{"compound": "4H-silicon carbide", "system": "sulfur-carbon pair (S_C–C_i), C(h) site, total magnetization 0 μ_B (q = +2) and 1 μ_B (q = +1)", "method": "DD-r2SCAN", "remark": "it has rearranged away from the named sites; the pair isn't bound at some charges", "mass-weighted displacement ΔQ between charge states +2 and +1 [amu^½ Å]": 3.52, "maximum atomic displacement between charge states +2 and +1 [angstrom]": 0.43}
{"compound": "SiH3Cl adsorbate on the Si termination of TaSi2(10-12) with an existing N(CH3)2 adlayer (3.9 N(CH3)2 nm⁻²)", "system": "A = 1.53 nm²", "method": "RPBE//rev-vdW-DF2", "remark": "the same calculation in rev-vdW-DF2 missed its lab check on clean surfaces; a pose with a barely broken bond is lower; an adsorbed state may be short-lived", "adsorption energy, with more negative values meaning stronger binding [eV]": 0.22}
{"compound": "amorphous SiOCN (hydrogen content 11 at.%, cell composition Si40O40N18C10H14)", "system": "reaction Si-O + HCl → Si-Cl + H-O of one molecule with one Si-O bond, for one representative 1.62 Å Si–O bond, attacked Si coordinated by 3 O and 1 N, leaving O by 2 Si, Si–O–Si angle 120°", "method": "rev-vdW-DF2 on r2SCAN+rVV10 geometries", "remark": "barely checked against measurements; the glass is a bond-switching model; probably about 0.2 eV too low, to judge by coupled cluster on molecules; the attacked bond doesn't fully break; a higher saddle may lie on the way", "relative TS energy ΔETS (w.r.t. the gas-phase reactant and guest-free glass) [eV]": 1.80, "ETS − E(lowest state of the molecule beside the bond) [eV]": 1.94}
{"compound": "single Nb adatom on the W(211) surface", "method": "transition-state theory on PBEsol", "remark": "the same calculation in r2SCAN+rVV10 missed its lab check on barriers", "hopping rate per path in the second easiest direction at 25 °C [s⁻¹]": 7.7e-40, "hopping rate per path in the second easiest direction at 100 °C [s⁻¹]": 1.8e-29, "hopping rate per path in the second easiest direction at 250 °C [s⁻¹]": 1.2e-17, "hopping rate per path in the second easiest direction at 400 °C [s⁻¹]": 4.5e-11}
{"compound": "the reaction Co(CH3CH(CH3)NCHCHNC(CH3)CH3)(iPr-dad)* → Co(iPr-dad)* + CH3CH(CH3)NCHCHNC(CH3)CH3* on Al/Co-terminated CoAl(110)", "system": "iPr-dad: 1,4-diisopropyl-1,4-diazabutadiene", "method": "harmonic transition-state theory on rev-vdW-DF2", "remark": "this method missed its lab check on barriers; the barrier may be far too high, as the path may not begin at the reactant's lowest pose", "base-10 logarithm of the per-site reverse rate constant in s⁻¹ at 300 °C and unit coverages": 0.5}
{"compound": "hydroxylated α-Al2O3(0001) surface with 15.3 bridging OH groups per nm²", "system": "band of the bend of OH bonded to Hf (one mode per cell) at the reacting site before the step O-H* + O-Hf(OH)3* → (O)2Hf(OH)2* + H2O (earlier: HfCl4 binds at O-H and loses Cl as HCl, then H2O replaces the grafted group's Cl with OH, releasing HCl (three times)), simulation cell of 1.4 nm²", "method": "r2SCAN+rVV10", "remark": "not checked against measurements; less sure, as it couples to atoms that were held", "infrared band strength per cell for out-of-plane polarisation [km/mol]": 5.8}
{"compound": "zinc(II) oxide", "system": "sodium-vacancy pair (Na_Zn–Va_O), N↑ − N↓ equivalent to 0 μB at q = +1 and 1 μB at q = 0", "method": "HISS", "remark": "one charge is never the lowest (negative U); such barriers missed their lab check, and real ones can be far lower", "ΔEb for hole capture, q = 0 (classical, from potential energy curves along the configuration coordinate) [eV]": 0.54}
{"compound": "loss of F from adsorbed Al(CH3CH(CH2)CH3)F to the Al-terminated (110) surface of D023 ZrAl3, leaving Al(CH3CH(CH2)CH3)*", "method": "harmonic transition-state theory on RPBE//rev-vdW-DF2", "log10 of the forward rate constant in s⁻¹ at 200 °C": 9.8, "log10 of the forward rate constant in s⁻¹ at 300 °C": 10.4, "log10 of the forward rate constant in s⁻¹ at 400 °C": 10.8, "base-10 logarithm of the per-site reverse rate constant in s⁻¹ at 300 °C and unit coverages": 11.5}
{"compound": "Al(CH3CH(CH2)CH3)2I adsorbed on Al/Cu-terminated θ-CuAl2(101)", "method": "rev-vdW-DF2", "remark": "some starts fell apart, so it may be short-lived", "minimum Al-Al bond length between adsorbate and surface [angstrom]": 2.67, "minimum adsorbate–surface Al–Cu distance [angstrom]": 2.94, "minimum adsorbate–surface I–Al distance [angstrom]": 2.76, "minimum adsorbate–surface I–Cu distance [angstrom]": 2.95, "intramolecular Al–C bond length of the adsorbed species [angstrom]": 1.99, "maximum C–C bond distance in the adsorbate [angstrom]": 1.54}
{"compound": "isolated Cr adatom on Cl-passivated Si(111) with one Cl per top-layer Si atom", "method": "r2SCAN+rVV10", "adatom–Cl bond length (shortest) at the lowest-barrier diffusion transition state [angstrom]": 2.33, "height above the topmost atom of the clean surface at the saddle point of the lowest-barrier hop [angstrom]": -0.21, "Hirshfeld spin moment (absolute value) of the diffusing adatom at the top of the lowest hopping barrier [Bohr magnetons]": 4.25}
{"compound": "gas-phase ligand exchange TaH3Cp2 + AlCl3 → TaH3CpCl + AlCpCl2", "method": "ωB97M-V//ωB97X-D3(BJ)", "remark": "not checked against measurements", "heat of reaction ΔH at 298 K [kJ/mol]": 118.9, "reaction Gibbs energy ΔrG at 100 °C and 1 bar [kJ/mol]": 101.3, "reaction Gibbs energy ΔrG at 200 °C and 1 bar [kJ/mol]": 96.8, "reaction Gibbs energy ΔrG at 300 °C and 1 bar [kJ/mol]": 92.4, "reaction Gibbs energy ΔrG at 400 °C and 1 bar [kJ/mol]": 87.9}
{"compound": "a shorted capacitor of polar (Pca21) Hf0.5Zr0.5O2 (001) between Mo(110) electrodes", "system": "8 cation planes thick, ordered alloy, bcc Mo strained to fit the film, abrupt single-domain model, polarization counted from cubic fluorite, with Zr in place of all the outermost cations at its top interface, polarized toward the top interface", "method": "PBEsol on r2SCAN+rVV10 geometries", "remark": "the same calculation in HSE06 missed its lab check", "n-type SBH (polarization away from the interface) [eV]": 1.40, "electron Schottky barrier height with polarization pointing toward the interface [eV]": 1.91, "hole barrier Φh at the interface with negative bound polarization charge [eV]": 2.65, "Φp (P pointing toward the interface) [eV]": 2.14}
{"compound": "TiO2 in the rutile structure with B on 1 of the Ti sites and F on 1 of the O sites in 16 formula units", "system": "lowest-energy config. found, stress = 0, SG P1, ideal rutile axes, a ≤ b", "method": "PBEsol on r2SCAN+rVV10 geometries", "remark": "this method missed its lab check; the rutile cell can't hold a distortion that may lower it", "aa component of the electronic dielectric tensor": 6.70, "ε∞ (E ∥ b)": 6.74, "optical dielectric constant along the c axis": 7.96}
{"compound": "magnesia", "system": "aluminum-titanium pair (Al_Mg–Ti_Mg), charge 0, spin 3/2, about C2v symmetry, nucleus: O with 5 Mg at 2.00 to 2.10 Å and 1 Ti at 2.23 Å, 2.23 Å from the atom with the most spin, mean of 2 alike, the higher in isotropic coupling's size of 2 such", "method": "PBEsol on HSE06 geometries", "remark": "not a gapped ground state in this method", "isotropic hyperfine parameter a for ¹⁷O [MHz]": -6.88, "anisotropic part b of the ¹⁷O hyperfine interaction (A∥ = a_iso + 2b) [MHz]": 1.19, "¹⁷O quadrupolar coupling constant CQ [MHz]": 0.08, "net unpaired spin inside the atomic Voronoi polyhedron [electrons]": 0.063}
{"compound": "zinc-blende CdTe", "space_group": "F-43m", "system": "interstitial Ti", "method": "hybrid DFT (HSE06)", "remark": "a lower state may be missing; spin-orbit coupling matters here, and is left out; less sure for a partly filled d or f shell; this method missed its lab check", "(+2/+1) defect level above the top of the valence band [eV]": 1.17, "(+2/+1) defect level below the bottom of the conduction band [eV]": 0.41}
{"compound": "amorphous indium gallium zinc oxide with an atomic ratio of In:Ga:Zn = 1:4:1", "system": "O atom (bonded to 3 Ga; 3.04 Å from the defect) at an O vacancy holding one H (charge +1; as H on metal; the missing O was bonded to 1 In and 3 Ga; nearest metals Ga at 1.9 Å, Ga at 2.1 Å, Ga at 2.5 Å, In at 2.5 Å and Ga at 3.2 Å)", "method": "LAK on r2SCAN geometries", "remark": "such values missed their lab check; a learned potential made the glass", "C_Q (e²qQ/h) of ¹⁷O [MHz]": 5.80}
{"compound": "pristine Rh(111)", "system": "C atom (bonded to 3 H and Si) of intact adsorbed SiMeCl3, surface coverage 1.01 nm⁻²", "method": "r2SCAN+rVV10", "remark": "at best metastable, as a reacted form is lower", "d_min(C–H) [angstrom]": 1.09, "largest bonded C–H distance [angstrom]": 1.10, "d(C–Si) [angstrom]": 1.83, "z − z(top heavy atom of the adsorbate-free surface) [angstrom]": 3.5}
{"compound": "the second transition state in the aqueous cleavage of the Zr-O bond of Zr(OH)3-OZr(OH)3 (a cluster model of ZrO2) by HF2⁻", "system": "no further explicit waters, etchant at 1 mol/L, a path on which the metal first binds the new group; at this point: Zr-F forms", "method": "B3LYP-D4/C-PCM", "Zr-O bond distance (bond to the leaving group) [angstrom]": 1.940, "absolute value of the imaginary frequency [cm-1]": 93, "interatomic distance r(Zr-F) for the developing bond [angstrom]": 3.161, "angle θ between the incipient bond and the bond to the leaving group (LG) [degrees]": 81}
{"compound": "gallium(III) nitride", "system": "arsenic-scandium pair (As_N–Sc_Ga), charge +2, spin 1, about Cs symmetry, nucleus: N with 4 Ga at 1.91 to 1.97 Å, 3.23 Å from the atom with the most spin, mean of 4 alike", "method": "hybrid DFT (HSE06)", "integrated p spin density inside the atomic PAW sphere [electrons]": 0.073}
{"compound": "reaction Si3H8* → SiH3SiHSiH3* + H* on Si-terminated IrSi(011) (axes b < a < c) precovered with 4.4 PF3 per nm²", "system": "A = 1.57 nm²", "method": "harmonic transition-state theory on RPBE//rev-vdW-DF2", "log10 of the reactive sticking probability at 300 °C, assuming no blocking by the layer": -30.1}
{"compound": "gas-phase dissociative ionization e⁻ + Ga(NHMe)3 → Ga(NHMe)2 + NHMe⁺ (rearranged) + 2 e⁻", "method": "CCSD(T)//ωB97X-D3(BJ)", "remark": "not checked against measurements", "0 K thermochemical limit for the reaction [eV]": 9.55}
{"compound": "amorphous Ga2O3", "system": "Ga atom (bonded to 5 O; 2.54 Å from the defect) at interstitial H (charge -1; as a hydroxyl; nearest metals Ga at 2.5 Å, Ga at 2.5 Å, Ga at 2.7 Å, Ga at 3.2 Å and Ga at 3.2 Å)", "method": "DFT (r2SCAN)", "remark": "not checked against measurements; a learned potential made the glass; metals trap two of the electrons; without the cell's charged background, about 0.2 eV higher per unit of positive charge; with the core hole its sign may differ", "Ga 1s BE shift (initial state only) vs. mean Ga BE of the defect-free film [eV]": 0.05, "initial-state Ga 1s core-level binding energy shift relative to the same atom in the defect-free structure [eV]": -0.32}
{"compound": "Ga-Zn-O in the amorphous phase (Ga:Zn at. ratio 5:1)", "system": "Ga atom (bonded to 4 O; 3.26 Å from the defect) at an O vacancy holding two H (charge 0; as two H on metals; the missing O was bonded to 3 Ga; nearest metals Ga at 1.7 Å, Ga at 1.9 Å, Ga at 2.0 Å, Ga at 3.2 Å and Zn at 3.2 Å)", "method": "LAK on r2SCAN geometries", "remark": "such values missed their lab check; a learned potential made the glass; includes a lasting rearrangement of the glass; the sign means little, as η is near 1", "⁷¹Ga quadrupole coupling C_Q (eQV_zz/h) [MHz]": -21.4}
{"compound": "an extra Re atom in amorphous Ru46W28N26", "system": "relaxed from the largest voids, mean over sites", "method": "PBEsol on r2SCAN geometries", "remark": "the same calculation in r2SCAN missed its lab check; a learned potential made the glass; an estimate, as the glass settled further at some sites; single hops understate the barrier to diffusion", "dissolution energy at the saddle point of the lowest-barrier hop, relative to bulk Re [eV]": 2.35}
{"compound": "α-quartz SiO2", "space_group": "P3221", "system": "C on O's site next to S on O's site, charge +1, spin 1/2, about C1 symmetry, nucleus: S with 1 C at 1.76 Å and 2 Si at 2.18 to 2.27 Å, part of the defect, 1.76 Å from the atom with the most spin", "method": "hybrid DFT (HSE06)", "remark": "the isotropic part lacks core polarization", "A_iso(³³S) [MHz]": 29.0, "b(³³S) [A∥ = a + 2b] [MHz]": 9.20}
{"compound": "gas-phase dissociative ionization e⁻ + ZnEt2(OH2) → ZnEt(OH2) + C2H5⁺ + 2 e⁻", "method": "CCSD(T)//ωB97X-D3(BJ)", "remark": "not checked against measurements", "0 K thermochemical limit for the reaction [eV]": 11.11}
{"compound": "O vacancy near the interface of amorphous Al2O3 on monolayer MoS2", "system": "6.2 Å into the amorphous Al2O3 from interface 1, total charge 0, reaction: the O vacancy + H2 → 2 H on its cations", "method": "HSE06+D3(BJ)", "remark": "one path at one site in one model; may include a change elsewhere in the stack; more than one step, with one saddle converged; not checked against measurements", "transition-state energy relative to the isolated neutral site and gas-phase H2 [eV]": 0.75}
{"compound": "InGaZnO4 in a low-density amorphous state at 5.24 g/cm³", "system": "O atom (neighbours Ga at 1.84 Å (which has 4 O), Ga at 1.88 Å (3 O), In at 2.07 Å (5 O); 2.97 Å from the defect) at an O vacancy (charge 0; the missing O was bonded to 1 In, 1 Ga and 1 Zn; nearest metals Ga at 1.5 Å, Zn at 1.7 Å, In at 2.3 Å, Zn at 3.0 Å and Zn at 3.2 Å)", "method": "r2SCAN with half a core hole", "remark": "such values missed their lab check; a learned potential made the glass; the structure isn't a minimum in HSE06", "ΔE_onset (O K-edge XAS, relative to the same atom without the defect) [eV]": -0.59, "O K-edge XAS centroid shift vs. the same atom in the defect-free structure [eV]": -0.13}
{"compound": "cubic yttria", "space_group": "Ia-3, no. 206", "system": "calcium-zirconium pair (Ca_Y–Zr_Y), charge -1, spin 1/2, on the Y site with 6 O at a mean 2.28 Å and the Y site with 6 O at a mean 2.28 Å, about C1 symmetry, nucleus: O with 1 Zr at 2.17 Å, 2 Y at 2.26 to 2.35 Å and 1 Ca at 2.44 Å, 2.17 Å from the atom with the most spin", "method": "PBEsol on HSE06 geometries", "isotropic hyperfine parameter a for ¹⁷O [MHz]": -15.3, "anisotropic part b of the ¹⁷O hyperfine interaction (A∥ = a_iso + 2b) [MHz]": -1.75, "¹⁷O quadrupolar coupling constant CQ [MHz]": -1.32, "net unpaired spin inside the atomic Voronoi polyhedron [electrons]": 0.015}
{"compound": "ruthenium metal", "space_group": "P6_3/mmc, no. 194", "system": "ordered alloy with Ga on 1 of 16 Ru sites, Ru15Ga (P-6m2), uncharged cell, stretched in the [0001] direction with all other strains free to relax", "method": "DFT (r2SCAN)", "remark": "run without spin, though a magnetic state lies lower at the highest stress", "strain perpendicular to both the pulling direction and [2-1-10] at 15% axial extension [%]": -2.9, "strain perpendicular to both the pulling direction and [2-1-10] at 17.5% axial extension [%]": -3.3}
{"compound": "reconstructed SrO-terminated tetragonal SrTiO3(001) after hydroxylation, with bridging OH on two Sr and lattice OH, in which 0.8 OH per nm² have been replaced by Br", "system": "cell area 1.21 nm²", "method": "r2SCAN+rVV10", "average Bader charge on added Br atoms coordinated to 2 Sr [e]": -0.80, "average Br–Sr bond length of added Br bonded to 2 Sr [angstrom]": 3.161}
{"compound": "bare β-Si3N4(0001)", "system": "C atom (bonded to 3 H and C; C-C 1.53 Å; one of 3 alike) of intact adsorbed W(NtBu)2(NMe2)2, coverage 0.67 per nm²", "method": "r2SCAN on r2SCAN+rVV10 geometries", "remark": "the surface is metastable, as it has a lower form; partly dissociated, with a bond stretched by over 18%", "ground-state Bader charge of C [e]": 0.05, "QTAIM charge of C in the presence of the core hole, including the hole's charge [e]": -1.10, "number of electrons gained by the adsorbate on core-hole formation from Bader analysis, which overestimates the charge transfer": 0.18, "range of initial-state C 1s core-level shifts among like atoms (max − min) [eV]": 0.41}